Calculated properties

With scalar-relativistic MP2, we obtain for an isolated pair of neutral Os and Hg atoms (lowest electronic state found, spin-unrestricted) (remark: unlike r2SCAN's) a number of unpaired electrons (nα − nβ) at r = 1.6 Å of 0.00.